Simulation summary

rigid-ion Morse (force field) gives tetragonal SnGeO4 (space group P-421m) an energy relative to the Cmmm ordering of 2.082 meV/atom. MACE-MPA-0 (machine-learned potential) gives SnGe2SiO8 (space group Cmm2) an energy relative to the Cmmm ordering of 9.035 meV/atom. PBE+rVV10L gives B2 WMo (remark: doubtful: it includes the strain energy of another functional's geometry) an energy relative to the Cmmm ordering of -8.123 meV/atom. AM05 predicts that NbW (space group Pm-3m) (remark: doubtful: it includes the strain energy of another functional's geometry) has an energy relative to the Cmmm ordering of 9.464 meV/atom.